First-principles data

crystal; case; functional; remark; interlayer gap d between layers 1 and 2 from the bottom, measured between facing atomic planes [Å]; interlayer gap d between layers 2 and 3 from the bottom, measured between facing atomic planes [Å]; interlayer gap d between layers 3 and 4 from the bottom, measured between facing atomic planes [Å]; interlayer gap d between layers 4 and 5 from the bottom, measured between facing atomic planes [Å]
5-layer stack of WSe2 in AbA CaC AcA BaB AbA stacking; atomic planes listed from the bottom, A/B/C for anions and a/b/c for cations; DFT-LDA; not checked against measurements; 3.083; 3.073; 3.091; 3.066
5-layer stack of MoS2 in AbA CaC BcB CbC BcB stacking; atomic planes listed from the bottom, A/B/C for anions and a/b/c for cations; r²SCAN+rVV10; -; 3.099; 3.090; 3.111; 3.119